Simulation summary

PSc3 in #62, (001) slab | r2SCAN | electron work function 3.39 eV
Hf6RuSb2 in #189, (10-10) slab | r2SCAN | electron work function 3.93 eV
rock salt thorium monocarbide in #225, (100) slab | r²SCAN+rVV10 | electron work function 2.93 eV
B4ErRe in #55, (110) slab | r2SCAN | electron work function 4.01 eV